DFT results

* gas-phase dissociative ionization e⁻ + WOCl4(PMe3) → WOCl3(PMe3)⁺ + Cl + 2 e⁻: ωB97M-V//ωB97X-D3(BJ) (remark: not checked against measurements) thermochemical threshold energy at 0 K 9.57 eV
* the gas-phase dissociative electron attachment e⁻ + tBuOH → tBu⁻ + OH, parent molecule: tert-butanol: r2SCAN-D4//ωB97X-D3(BJ) (remark: not checked against measurements) thermochemical threshold energy at 0 K 3.95 eV
* gas-phase ion-pair formation e⁻ + BH2(SMe) → BH(SMe)⁺ + H⁻ + e⁻: r2SCAN-D4//ωB97X-D3(BJ) (remark: not checked against measurements) thermochemical threshold energy at 0 K 10.83 eV
* the gas-phase dissociative ionization e⁻ + YH2 → YH + H⁺ + 2 e⁻: ωB97M-V//ωB97X-D3(BJ) (remark: not checked against measurements) thermochemical threshold energy at 0 K 16.03 eV
* the gas-phase dissociative ionization e⁻ + W(C6H6) → W + C6H6⁺ + 2 e⁻: PBE0-D3(BJ)//ωB97X-D3(BJ) (remark: not checked against measurements; a ground state's spin is unsure) thermochemical threshold energy at 0 K 11.00 eV
* gas-phase ion-pair process e⁻ + SbH2(NH2) → SbH2⁺ + NH2⁻ + e⁻: CCSD(T)//ωB97X-D3(BJ) (remark: not checked against measurements) thermochemical threshold energy at 0 K 10.42 eV
* dissociative ionization of gaseous Mo(OH) to Mo + OH⁺ + 2 e⁻ by electron impact: ωB97M-V//ωB97X-D3(BJ) (remark: not checked against measurements) thermochemical threshold energy at 0 K 16.59 eV
* the gas-phase dissociative ionization e⁻ + GaMe2(NMe2) → GaMe2⁺ + NMe2 + 2 e⁻: CCSD(T)//ωB97X-D3(BJ) (remark: not checked against measurements) thermochemical threshold energy at 0 K 9.53 eV
* O-atom loss on electron ionization of gaseous ReO2Br (products: ReOBr⁺ + O + 2 e⁻): B2GP-PLYP-D3(BJ)//ωB97X-D3(BJ) (remark: not checked against measurements) thermochemical threshold energy at 0 K 15.92 eV
* electron-induced loss of a singly charged fluorine cation from gas-phase BiF5 leaving neutral BiF4 and 2 free electrons: ωB97M-V//ωB97X-D3(BJ) (remark: not checked against measurements) thermochemical threshold energy at 0 K 19.94 eV
* gas-phase CO⁺ formation via e⁻ + Pt(CO)3(PH3) → Pt(CO)2(PH3) + CO⁺ + 2e⁻: ωB97M-V//ωB97X-D3(BJ) (remark: not checked against measurements) thermochemical threshold energy at 0 K 14.88 eV
* gas-phase dissociative ionization e⁻ + BH(OMe)2 → B(OMe)2 + H⁺ + 2 e⁻: ωB97M-V//ωB97X-D3(BJ) (remark: not checked against measurements) thermochemical threshold energy at 0 K 18.06 eV
* Cl atom loss on electron ionization of gaseous Si(SiCl3)Cl leaving a rearranged Si(SiCl3)⁺ cation and 2 free electrons: PBE0-D3(BJ)//ωB97X-D3(BJ) (remark: not checked against measurements) thermochemical threshold energy at 0 K 11.58 eV
* the gas-phase dissociative ionization e⁻ + CF2Cl → CFCl + F⁺ + 2 e⁻: CCSD(T)//ωB97X-D3(BJ) (remark: not checked against measurements) thermochemical threshold energy at 0 K 21.21 eV
* the gas-phase dissociative ionization e⁻ + HfCl3(O2CH) → HfCl3 + O2CH⁺ (rearranged) + 2 e⁻: ωB97M-V//ωB97X-D3(BJ) (remark: not checked against measurements) thermochemical threshold energy at 0 K 13.13 eV
* gas-phase dissociative electron attachment e⁻ + Hf(NH2)(NMe2)2 → Hf(NMe2)2⁻ + NH2: ωB97M-V//ωB97X-D3(BJ) (remark: not checked against measurements) thermochemical threshold energy at 0 K 4.30 eV
* gas-phase ion-pair process e⁻ + WCl4(NH2) → WCl4⁺ + NH2⁻ + e⁻: r2SCAN-D4//ωB97X-D3(BJ) (remark: not checked against measurements) thermochemical threshold energy at 0 K 10.54 eV
* gas-phase dissociative electron attachment e⁻ + Mo(iPrCp)2H2 → Mo(iPrCp)H2 + iPrCp⁻: B2GP-PLYP-D3(BJ)//ωB97X-D3(BJ) (remark: not checked against measurements) thermochemical threshold energy at 0 K 3.78 eV
* the gas-phase dissociative ionization e⁻ + NH2Cl → NHCl + H⁺ + 2 e⁻: PBE0-D3(BJ)//ωB97X-D3(BJ) (remark: not checked against measurements) thermochemical threshold energy at 0 K 17.35 eV
* the gas-phase dissociative ionization e⁻ + LuCl3 → LuCl2⁺ + Cl + 2 e⁻: B2GP-PLYP-D3(BJ)//ωB97X-D3(BJ) (remark: not checked against measurements) thermochemical threshold energy at 0 K 12.14 eV
* Cl-atom loss on electron ionization of gaseous WCl5 (products: WCl4⁺ + Cl + 2 e⁻): PBE0-D3(BJ)//ωB97X-D3(BJ) (remark: not checked against measurements) thermochemical threshold energy at 0 K 10.88 eV
* gas-phase dissociative electron attachment e⁻ + PH(NMe2) → PH + NMe2⁻: B2GP-PLYP-D3(BJ)//ωB97X-D3(BJ) (remark: not checked against measurements) thermochemical threshold energy at 0 K 2.45 eV
* Bi–I bond scission on electron attachment to gas-phase BiI giving Bi⁻ and neutral I: CCSD(T)//ωB97X-D3(BJ) (remark: not checked against measurements) thermochemical threshold energy at 0 K 0.90 eV
* gas-phase ion-pair formation e⁻ + SnH2(NMe3) → SnH2⁻ + NMe3⁺ + e⁻: ωB97M-V//ωB97X-D3(BJ) (remark: not checked against measurements) thermochemical threshold energy at 0 K 7.61 eV
* the gas-phase dissociative electron attachment e⁻ + In(OH)2 → In(OH)⁻ + OH: B2GP-PLYP-D3(BJ)//ωB97X-D3(BJ) (remark: not checked against measurements) thermochemical threshold energy at 0 K 1.63 eV
* gas-phase dissociative ionization e⁻ + SiF2(NMe2) → SiF(NMe2) + F⁺ + 2 e⁻: CCSD(T)//ωB97X-D3(BJ) (remark: not checked against measurements) thermochemical threshold energy at 0 K 21.78 eV
* the gas-phase dissociative ionization e⁻ + MoFCl → MoCl + F⁺ + 2 e⁻: CCSD(T)//ωB97X-D3(BJ) (remark: not checked against measurements) thermochemical threshold energy at 0 K 22.42 eV
* gas-phase ion-pair formation e⁻ + GaHMeCl → GaMeCl⁺ + H⁻ + e⁻: ωB97M-V//ωB97X-D3(BJ) (remark: not checked against measurements) thermochemical threshold energy at 0 K 9.50 eV
* dissociative ionization of gaseous Sn(NH2) to Sn + NH2⁺ + 2 e⁻ by electron impact: B2GP-PLYP-D3(BJ)//ωB97X-D3(BJ) (remark: not checked against measurements; an atom's spin-orbit lowering may be too small) thermochemical threshold energy at 0 K 14.11 eV
* gas-phase ion-pair formation e⁻ + ZnMe2(py) → ZnMe(py)⁺ + CH3⁻ + e⁻, py: pyridine: PBE0-D3(BJ)//ωB97X-D3(BJ) (remark: not checked against measurements) thermochemical threshold energy at 0 K 7.70 eV
* gas-phase dissociative electron attachment e⁻ + GaH(NMe2)2 → Ga(NMe2)2⁻ + H: B2GP-PLYP-D3(BJ)//ωB97X-D3(BJ) (remark: not checked against measurements) thermochemical threshold energy at 0 K 1.85 eV
* process e⁻ + SeO2(OH) → SeO2⁻ + OH (DEA, gas phase): CCSD(T)//ωB97X-D3(BJ) (remark: not checked against measurements) thermochemical threshold energy at 0 K -0.86 eV